Simulation summary

## Li2MgZnN2 (#160), V_Zn[0], vs. pure elements, 24 atoms/cell
LDA results
remark: doubtful: it includes the strain energy of another functional's geometry
formation energy: 2.9 eV

## BaAg2Al2 (P4/nmm), neutral O interstitial, 30-atom cell, from the pure elements
PBEsol results
formation energy: -3.9 eV

## Zr2PdS4 (#141), V_S[0], vs. pure elements, 28 atoms/cell
LDA results
remark: doubtful: it includes the strain energy of another functional's geometry
formation energy: 4.2 eV

## TaCuGe (#62), Ta_Cu[0], vs. pure elements, 24 atoms/cell
HSE06 results
remark: doubtful: it includes the strain energy of another functional's geometry
formation energy: 1.0 eV

## AgGaTe2 (P-4m2), neutral Ag vacancy, 32-atom cell, from the pure elements
PET-OMat-S (machine-learned potential) results
formation energy: 0.3 eV

## MgScPd6 (#123), Mg_Sc[0], vs. pure elements, 32 atoms/cell
vdW-DF3-opt1 results
remark: doubtful: it includes the strain energy of another functional's geometry
formation energy: 1.7 eV

## V2Ir3Zn (#123), Zn_V[0], vs. pure elements, 24 atoms/cell
r2SCAN results
formation energy: 0.6 eV

## NbVI6 (#162), neutral vanadium on the I site, vs. pure elements, 24 atoms/cell
rVV10 results
remark: doubtful
formation energy: 3.7 eV

## ZrTaIr6 (P4/mmm), neutral Ta vacancy, 32-atom cell, from the pure elements
MACE-MPA-0 (machine-learned potential) results
formation energy: 5.2 eV

## Pt13Ag3 (#38), V_Ag[0] (next to 2 Ag and 10 Pt), 32-atom supercell, Pt-rich conditions
PET-OMAD-S (machine-learned potential) results
formation energy: 1.0 eV

## La2Rh4AlGe3 (#115), V_Al[0], vs. pure elements, 40 atoms/cell
HSE06 results
remark: doubtful: it includes the strain energy of another functional's geometry
formation energy: 1.9 eV

## SnMoTe4 (#187), V_Sn[0], vs. pure elements, 24 atoms/cell
HSE06 results
remark: doubtful: it includes the strain energy of another functional's geometry
formation energy: -0.1 eV

## ordered Rb0.5Na2.5As (#71), V_Rb[0], vs. pure elements, 32 atoms/cell
PBEsol results
formation energy: 1.9 eV

## ScPtPdNi (#47), Pt_Sc[0], vs. pure elements, 32 atoms/cell
MACE-MPA-0 (machine-learned potential) results
formation energy: 3.1 eV

## SrAs2S4 (#1), V_S[0] (site 3 of 4), vs. pure elements, 35 atoms/cell
MACE-MPA-0 (machine-learned potential) results
formation energy: 0.7 eV

## CdZnS2 (P3m1), neutral Zn vacancy (site 1 of 3), 36-atom cell, from the pure elements
LDA results
remark: doubtful: it includes the strain energy of another functional's geometry
formation energy: 4.2 eV